Task: estimate the PET-OMat-S (machine-learned potential) result for hexagonal Ag-In-Sn compound AgInSn2 (P-6m2) (-2% uniaxial deformation along [11-20]).
Answer: elastic strain energy -0.334 meV per atom and longitudinal stress in uniaxial tension (+) or compression (−) 0.241 GPa

Task: estimate the DFT-PBEsol result for monoclinic Y2GaVO7 (yttrium gallium vanadium oxide) (Cm) (-2.25% uniaxial deformation along [010], cell otherwise fixed).
Answer: elastic strain energy 3.785 meV per atom and longitudinal stress in uniaxial tension (+) or compression (−) -3.387 GPa